* BaPd₆Ge₄ (space group P6̄m2), tin incorporated on the germanium sublattice (9-fold site), 1 in 12: hybrid DFT (HSE06) (remark: doubtful: it includes the strain energy of another functional's geometry) substitution energy -0.04 eV
* half-Heusler LiAlSi, germanium incorporated on the silicon sublattice, 1 in 16: DFT (PBEsol) substitution energy -0.27 eV
* α-KB₃H₈, gallium incorporated on the boron sublattice (4-fold site), 1 in 12: DFT (PBEsol) substitution energy 1.02 eV
* Sc₅Se₄S (space group I4/m), tellurium incorporated on the selenium sublattice, 1 in 12: DFT (r2SCAN) substitution energy 1.33 eV
* YRh₂Sn (space group I4/mmm), gallium incorporated on the tin sublattice, 1 in 8: PET-OMAD-S (machine-learned potential) substitution energy 0.08 eV
* CdP2 (space group Pna21), Ga substituting for P (site 2 of 2), 1 in 16: SevenNet-0 (machine-learned potential) substitution energy 0.58 eV
* Pb3S2Te (space group C2/c), In substituting for Pb (site 1 of 2), 1 in 18: hybrid DFT (HSE06) (remark: doubtful) substitution energy 0.56 eV
* Cu2CdGeS3Te (space group Cm), Pb substituting for Cu, 1 in 8: DFT (PBEsol) substitution energy 1.07 eV
* In₅GaPSb₅ (space group Cm), cadmium incorporated on the indium sublattice (site 1 of 5), 1 in 15: hybrid DFT (HSE06) substitution energy 0.67 eV
* Nb₁₄VSn (space group P4/mmm), tantalum incorporated on the niobium sublattice (site 3 of 5), 1 in 28: DFT (r2SCAN) substitution energy 0.07 eV
* PdNb₂S₆ (space group C2/m), nitrogen incorporated on the sulfur sublattice (site 1 of 3), 1 in 18: mBEEF (remark: doubtful: it includes the strain energy of another functional's geometry) substitution energy 2.05 eV
* La₅Ru₃Ga₂ (space group I2₁3), lead incorporated on the gallium sublattice, 1 in 8: r2SCAN+SOC (remark: doubtful: it includes the strain energy of another functional's geometry) substitution energy 0.27 eV
* cubic Nb₃Sn, beryllium incorporated on the tin sublattice, 1 in 8: DFT (PBEsol) substitution energy 1.60 eV
* chalcopyrite ZnSnAs2 (space group I-42d), Ni substituting for Zn, 1 in 8: r2SCAN+rVV10 (remark: doubtful: it includes the strain energy of another functional's geometry) substitution energy 1.00 eV
* ScMnCo₂C (space group P2/m), gallium incorporated on the cobalt sublattice, 1 in 12: PET-OMat-S (machine-learned potential) substitution energy 1.27 eV
* A15 Nb₃Ge (space group Pm3̄n), lithium incorporated on the niobium sublattice, 1 in 24: WC (remark: doubtful: it includes the strain energy of another functional's geometry) substitution energy 0.66 eV
* V2TiMoS8 (space group Pmm2), Pb substituting for V (site 2 of 2), 1 in 4: DFT (LDA) (remark: doubtful: it includes the strain energy of another functional's geometry) substitution energy 5.93 eV
* Sn₃GeSi₆ (space group R3m), bismuth incorporated on the tin sublattice (site 2 of 3), 1 in 12: r2SCAN+rVV10 substitution energy 1.13 eV
* hexagonal WSi2 (space group P6222), Br substituting for Si, 1 in 18: DFT (LDA) (remark: doubtful: it includes the strain energy of another functional's geometry) substitution energy 4.77 eV
* MnFe₃Al₄ (space group P4/mmm), nickel incorporated on the iron sublattice (site 2 of 2), 1 in 12: DFT (r2SCAN) (remark: doubtful: the cells may be in different spin or electronic states, so their differences needn't come from the stated change) substitution energy -0.97 eV
* NiAs-type TiS, boron incorporated on the sulfur sublattice, 1 in 18: hybrid DFT (HSE06) substitution energy 2.68 eV
* RbGaSbH (space group P3m1), silicon incorporated on the antimony sublattice, 1 in 9: r2SCAN+D3(BJ) (remark: doubtful: it includes the strain energy of another functional's geometry) substitution energy 1.92 eV
* In2GaPAs2 (space group P1), Si substituting for P, 1 in 6: DFT (PBEsol) substitution energy 1.49 eV
* TaNi₈ (space group I4/mmm), iron incorporated on the nickel sublattice (next to 11 Ni and 1 Ta), 1 in 24: PET-OMat-S (machine-learned potential) substitution energy 0.09 eV